Task: estimate the r2SCAN result for an O atom (bonded to 3 In; to 4 In without the defect; 2.38 Å from the defect) at an O vacancy (charge +2; the missing O was bonded to 4 In; nearest metals In at 2.1 Å, In at 2.4 Å, In at 2.6 Å, In at 3.1 Å and In at 3.1 Å) in amorphous In-Zn oxide (In:Zn = 5:1) (remark: not checked against measurements; a learned potential made the glass; without the cell's charged background, about 0.2 eV higher per unit of positive charge; with the core hole its sign may differ).
Answer: initial-state O 1s binding energy relative to the average for oxygen in the defect-free film 0.20 eV and initial-state contribution to the O 1s binding energy shift, referenced to the same atom with no defect present 0.24 eV

Q: What does B2GP-PLYP-D3(BJ)//ωB97X-D3(BJ) give for the gas-phase dissociative ionization e⁻ + ScCl2(NEt2) → ScCl2 + NEt2⁺ (rearranged) + 2 e⁻ (remark: not checked against measurements)?
A: The thermochemical threshold at 0 K is 9.21 eV.

Q: What does rev-vdW-DF2//r2SCAN+rVV10 give for the removal of one surface atom as RuI(g) on I adsorbed on clean Ru(0001), coverage 7.9 nm⁻² (simulation cell with a 0.76 nm² cross-section parallel to the surface) (remark: not checked against measurements; an upper bound)?
A: The E_rem, lowest value among the sites found, any ligands sourced from the surface is 6.48 eV.

Q: What does optB88-vdW//rev-vdW-DF2 give for the reaction CH3NC(CH3)(O)NCH2* → CH3NC(CH3)O* + CH2N* on Co(0001) (remark: the same calculation in rev-vdW-DF2 missed its lab check)?
A: The barrier height from the adsorbed reactant to the transition state is 0.14 eV.

Q: What does HSE06 give for a Ti interstitial (Ti_i) in ordered ZnSe0.25S0.75 in P-43m (ordered phase of the alloy) (remark: a lower state may be missing; less sure for a partly filled d or f shell; a charge may not be stable; the host's gap may be too narrow; this method missed its lab check)?
A: The (3+/2+) triple donor level above the valence band is 0.29 eV and the (3+/2+) triple donor level below the conduction band is 2.74 eV.

Task: estimate the optB86b-vdW on r2SCAN geometries result for Ta diffusion by exchange with a vacancy in Ni2Al3 in P-3m1 (Al-site species + V_Al pair, chemical-potential range cut off by elemental precipitation or spontaneous vacancies, stability against other compounds not imposed) (remark: the same calculation in r2SCAN missed its lab check; diffusion in real samples may be far faster).
Answer: diffusion activation energy at the equilibrium vacancy concentration under Ni-rich conditions 2.52 eV and diffusion activation energy at the equilibrium vacancy concentration under Al-rich conditions 3.55 eV

Task: estimate the TASK result for oxygen-vacancy–hydrogen complex near the interface of an amorphous ZrO2 film on amorphous SiO2 (0.3 Å from interface 1 on the amorphous ZrO2 side) (remark: one site in one model; a metastable level in HSE06; includes a wider rearrangement of the stack; its depth differs with its charge; the same calculation in HSE06 missed its lab check).
Answer: E_t − E_v (0/-1), a-ZrO2 2.82 eV

Task: estimate the r2SCAN on r2SCAN+rVV10 geometries result for a C atom (in a molecule with no bond to the surface; bonded to 3 H and C; one of 3 alike) of intact adsorbed GaEt3 on uncovered (111) face of rhodium (at a coverage of 1.01/nm²) (remark: at best metastable, as a reacted form is lower).
Answer: atoms-in-molecules (AIM) charge on C in the ground state 0.05 e and peak-to-peak variation of the initial-state carbon 1s shift among like atoms 0.06 eV

Q: What does harmonic transition-state theory on rev-vdW-DF2 give for the dissociation of adsorbed MoBr4 into adsorbed MoBr3 and adsorbed Br on the Si-terminated (110) surface of Mo3Si precovered with 7.4 Br per nm² (1.35 nm² of surface per periodic cell) (remark: this method missed its lab check on clean surfaces' barriers; may be too fast, as any rise to the separated fragments isn't counted)?
A: The log10 k_fwd (s⁻¹) at 200 °C is -10.5, the log10 k_fwd (s⁻¹) at 300 °C is -6.9, the log10 k_fwd (s⁻¹) at 400 °C is -4.4 and the log₁₀ of the reaction probability per gas-surface collision at 300 °C, without blocking by the layer is -20.8.

Q: What does r2SCAN give for a free-standing [100] NW (diameter 0.44 nm) of hafnium(III) nitride in Fm-3m (6 atoms/cell, cell formula Hf3N3) (remark: magnetic here, unlike the bulk, perhaps spuriously)?
A: The mean bond-length relaxation (d_relaxed − d_ideal)/d_ideal from the ideal cut is -3.7 % and the greatest width of the nanowire between atomic centres is 3.2 Å.

Q: What does HSE06-D3(BJ)//r2SCAN+rVV10 give for the etch step Br2(g) → Br (on a further Si) + Br (on a further Si), with the surface's Si-Si parted, and Si-H formed (the first reaction of Br2 near the Ge-Si back bond of (*Si)GeBr3) on hydrogen-terminated silicon (111) with one Si-H bond per top-layer atom (computational cell spanning 1.15 nm² in the surface plane) (remark: its k-points omit Γ, so the gap may be too wide)?
A: The computed E_g of the thin slab before reaction, surface states included is 1.85 eV, the E_HOMO (slab, before reaction, vs. vacuum) is -5.91 eV, the E_LUMO − E_vac of the slab before reaction is -4.06 eV, the computed thin-slab bandgap (transition state, surface states included) is 1.43 eV and the computed energy gap E_g of the thin slab with its surface states after reaction, before product desorption is 1.77 eV.

Q: What does DD-PBE0 on HSE06 geometries give for B on Si's site next to interstitial Li in alpha-quartz SiO2 in P3221 (charge -1, spin 1/2, about C1 symmetry, nucleus: B with 4 O at 1.43 to 1.50 Å and 1 Li at 2.42 Å, part of the defect, 4.84 Å from the atom with the most spin) (remark: this charge is never the stable one)?
A: The a_iso(¹¹B) is 0.49 MHz, the axial part b of the boron-11 hyperfine tensor (where A∥ = a + 2b) is 0.38 MHz, the C_Q(¹¹B) is -0.69 MHz and the Voronoi spin population of the atom is 0.000 electrons.